Compound, Symmetry, System, Theory, Remark, Calculated band gap [eV], measured
orthorhombic CrF8Mn2Sr, #65, "(100) slab, 10.5 Å thick", HSE, not the ground state, 2.29, -
monoclinic Al2As3In2Sb, #8, -, HISS, -, 1.15, -
trigonal Ag3CaSr2, #164, "(10-10) slab, 13.9 Å thick", r²SCAN, -, 0.00, -
tetragonal B2V3, #127, "(101) slab, 6.6 Å thick", HSE, -, 0.00, "bulk B2V3 (P4/mbm): band gap 0 eV (metallic, no gap)"
orthorhombic GeIr3Ni3Si5, #25, -, SCAN+rVV10, -, 0.00, -
rhombohedral Ag6BrClSe6Te2, #160, -, HSE, -, 1.85, -
cubic B4NbTa3, #221, -, HSE, -, 0.00, -
monoclinic PtS2Se4SnZr, #8, -, r²SCANh, -, 1.43, -